Calculated properties

* ordered Hg0.25Zn0.75O (space group Pmn21): r2SCAN average electron effective mass 0.07 m0